crystal, symmetry, theory, result
C14H16N2O3S, Pc, r²SCAN+SOC, spin splitting ΔEVB 0.00 meV; energy separation of the spin-split conduction bands 0.00 meV
AcPdI (actinium palladium iodide), R3̄m, r²SCAN+SOC, spin splitting ΔEVB 0.00 meV; spin-splitting parameter α of the valence band 0.00 eV Å; energy separation of the spin-split conduction bands 0.00 meV; CB spin-splitting coefficient α 0.00 eV Å
C₆H₇ClO₄S, P2₁2₁2₁, r²SCAN+SOC, spin splitting ΔEVB 0.00 meV; energy separation of the spin-split conduction bands 0.00 meV
Sr₃LaRhO₆ (strontium lanthanum rhodium oxide), R3̄c, r²SCAN+SOC, spin splitting ΔEVB 0.00 meV; spin-splitting parameter α of the valence band 0.00 eV Å; energy separation of the spin-split conduction bands 0.00 meV; CB spin-splitting coefficient α 0.00 eV Å
CsKHfS₃ (cesium potassium hafnium sulfide), C2/c, r²SCAN+SOC, spin splitting ΔEVB 0.00 meV; spin-splitting parameter α of the valence band 0.00 eV Å; energy separation of the spin-split conduction bands 0.00 meV; CB spin-splitting coefficient α 0.00 eV Å
Cs₅CuBi₂ intermetallic, R3̄m, r²SCAN+SOC, spin splitting ΔEVB 0.00 meV; spin-splitting parameter α of the valence band 0.00 eV Å; energy separation of the spin-split conduction bands 0.00 meV; CB spin-splitting coefficient α 0.00 eV Å
C9H3BCl4F2N2, P-1, r²SCAN+SOC, spin splitting ΔEVB 0.00 meV; spin-splitting parameter α of the valence band 0.00 eV Å; energy separation of the spin-split conduction bands 0.00 meV; CB spin-splitting coefficient α 0.00 eV Å
NaAgCeCl₆ (sodium silver cerium chloride), P3̄1c, r²SCAN+SOC, spin splitting ΔEVB 0.00 meV; spin-splitting parameter α of the valence band 0.00 eV Å; energy separation of the spin-split conduction bands 0.00 meV; CB spin-splitting coefficient α 0.00 eV Å
PbZn(SO₄)₂, R3̄, r²SCAN+SOC, spin splitting ΔEVB 0.00 meV; spin-splitting parameter α of the valence band 0.00 eV Å; energy separation of the spin-split conduction bands 0.00 meV; CB spin-splitting coefficient α 0.00 eV Å
C₂₀H₁₆N₂, P2₁, r²SCAN+SOC, spin splitting ΔEVB 0.00 meV; energy separation of the spin-split conduction bands 0.00 meV
ZnICl, Cmmm, r²SCAN+SOC, spin splitting ΔEVB 0.00 meV; spin-splitting parameter α of the valence band 0.00 eV Å; energy separation of the spin-split conduction bands 0.00 meV; CB spin-splitting coefficient α 0.00 eV Å
C₁₆H₁₂CdCl₂N₄O₂, C2/c, r²SCAN+SOC, spin splitting ΔEVB 0.00 meV; spin-splitting parameter α of the valence band 0.00 eV Å; energy separation of the spin-split conduction bands 0.00 meV; CB spin-splitting coefficient α 0.00 eV Å